Computed values

r2SCAN meta-GGA run on LiTaO3 (R3c), (10-11) surface, LiNbO3-type structure, 16.9 Å slab, with a stepped cut in a cell of 5.47 × 9.09 Å at 86°, on one of the slab's two faces, for the O atom 0.09 Å below the outermost atom (remark: may depend on the slab's thickness; the slab may have begun to change phase, so it may depend on the thickness) finished: Bader charge = -1.13 e, d_min(O-Ta) = 1.768 Å